DFT results

| Crystal | Space group | Case | Method | Remark | Result | experiment |
|---|---|---|---|---|---|---|
| ordered Ge$_{0.25}$Si$_{0.75}$ | C2, No. 5 | neutral vacant Si site (next to 4 Si), 24-site supercell, μ_Si at the Si-rich limit | DFT (LDA) | doubtful: it includes the strain energy of another functional's geometry | formation enthalpy 2.99 eV | - |
| ZrN (zirconium nitride) | P6$_{3}$/mmc, No. 194 | (10$\bar{1}$0) surface plane, 5.5 Å slab | DFT-PBEsol | - | work function φ 3.92 eV | ZrN (Fm-3m): work function = 3.9 eV |
| SnPtS$_{4}$ (tin platinum sulfide) | P2/m, No. 10 | - | rev-vdW-DF2 | - | incompressibility 44 GPa | - |
| dhcp Au(0001) | - | 4.8 Å slab | PBEsol+SOC | doubtful | density of states N(E) averaged over approximately E$_{F}$ ± 0.2 eV 0.327 states/eV per atom | - |
| TlGaSeTe | Fmmm, No. 69 | - | HSE06@PBE | - | calculated electronic band gap 0.67 eV | - |
| ordered InP$_{0.6}$Sb$_{0.4}$ | R3m, No. 160 | - | DFT-r2SCAN | - | cell length a 4.356 Å; c-axis length 53.59 Å; ρ$_{calc}$ 5.150 g/cm^3; mean nearest-neighbor separation 2.626 Å; shortest interatomic distance d$_{min}$ 2.552 Å | - |
| Au-In-Ag-Sn compound Au$_{2}$In$_{4}$Ag$_{3}$Sn | Amm2, No. 38 | - | DFT-PBE | doubtful: it includes the strain energy of another functional's geometry | AuIn$_{2}$Sn$_{2}$–AuIn$_{2}$Ag$_{2}$ mixing energy (Fmm2 endmembers as reference) 16.26 meV atom⁻¹ | - |
| BaCu2O2 | I41/amd | - | DFT-r2SCAN | - | direction-averaged hole mass m$_{h}$ (harmonic mean) 0.953 m_0 | - |
| PbSiGe2 | P3m1 | (11-20) surface, 8.5 Å film | r2SCAN+SOC | doubtful: it includes the strain energy of another functional's geometry | E$_{surf}$ 0.63 J/m^2 | - |
| ordered InSe$_{0.5}$S$_{0.5}$ | R3m, No. 160 | ultrathin sheet, 2-layer-thick film | PBEsol+D3(BJ) | doubtful | valence band maximum below the vacuum level 6.04 eV | - |
| NaAg2SbS4 | I-42m | - | DFT (LDA) | - | volume 23.7 A^3/atom | - |
| TiVO$_{4}$ (titanium vanadium oxide) | I$\bar{4}$m2, No. 119 | (100) surface plane, 3.8 Å slab | DFT-r2SCAN | doubtful: it includes the strain energy of another functional's geometry | E$_{surf}$ 0.55 J/m^2 | - |